Computed values

Formula; Symmetry; Case; Method; Remark; DOS near E_F (about ±0.4 eV) [states/eV per atom]
WN; P6₃mc; (101̄0) slab, 7.5 Å thick; LDA; -; 0.574
InGa; Pm3̄m; neutral point defect In_Ga, supercell of 32 atoms; r²SCAN; doubtful; 0.465
C15 SrPt₂; -; neutral point defect V_Sr, supercell of 24 atoms; optB88-vdW; -; 0.491
RuCo₅Al₆; P4/mmm; -; LAK; -; 0.267
TiTaCo₆; P4/mmm; -; PBE; -; 1.166
A15 Nb₃Al; Pm3̄n; -; r²SCAN; -; 1.204
SrAg₂; Imma; point defect Zr_Sr, 1/8 substitution; r²SCAN; -; 0.540
A15 Nb3Pt; Pm-3n; Pd substituting for Pt, 1 in 8; PBEsol; doubtful; 1.047
TaNbAsP; Cm; Zr substituting for Nb (next to 2 As and 4 P), under -0.75% of biaxial strain in the (010) plane (on the ordered crystal's own axes), 16.7% Zr; PBE; -; 0.287
C15 ZrMo₂; -; point defect Ni_Mo, 1/16 substitution; PBEsol; -; 0.768
Hf₂CSn MAX phase; -; neutral point defect V_Hf, supercell of 32 atoms; PBEsol; -; 0.300
Ti₇Nb₃Si₆; P6̄2m; point defect Sc_Ti (15-fold site), 1/14 substitution; r²SCAN; -; 0.741
ullmannite-type PdSbS; -; point defect Pb_Sb, 1/8 substitution; PBEsol; -; 0.403
In2PSb; P3m1; Hg substituting for In (next to 1 P and 3 Sb), 1 in 18; PBEsol; -; 0.113
Si₂CGe; R3m; neutral point defect Si_Ge (site 1 of 2), supercell of 32 atoms; GFN1-xTB (tight binding); -; 0.100
WNbS₃Te; P3m1; -; rSCAN; doubtful; 0.466